We ran r²SCAN on rhombohedral Al5As3Sb2 (R3m) and found that its E_f is -0.4 eV per atom. We ran HSE on KLi2F3 (I4/mmm) and found that its calculated band gap is 9.1 eV. When orthorhombic CaGa2S2Se2 (Cccm) (on the lattice of SrGa2S2Se2) is calculated with HSE, the lowest optical-branch frequency at the BZ center (negative for an imaginary mode) is 39.49 cm⁻¹. We ran vdW-DF-C09 on orthorhombic LaGeN2F (Cmcm) and found that its directional harmonic mean hole mass ⟨1/mh*⟩⁻¹ is 0.908 m_0. We ran DFT-LDA on tetragonal Hg2Zn2SeTe3 (P-4m2) and found that its elastic constant C44 is 26.78 GPa, its Hill-averaged Poisson ratio is 0.341, its vL (polycrystal) is 3.313 km s⁻¹, its shear sound speed (polycrystalline) is 1.629 km s⁻¹ and its ΘD (elastic) is 178.2 K. We ran HISS on AgTaCl6 (R-3) (at 1.5 GPa) and found that its volume is 24 Å³/atom. When trigonal In3AlP2As2 (P3m1) (-4.5% uniaxial strain along [1-100], other dimensions held) is calculated with DFT-LDA, the ΔE vs. the undeformed cell is 18.69 meV per atom and the uniaxial tensile stress (negative in compression) is -5.445 GPa. When tetragonal Ba4AsBiO (I4mm) is calculated with TASK, the directional harmonic mean hole mass ⟨1/mh*⟩⁻¹ is 0.414 m_0.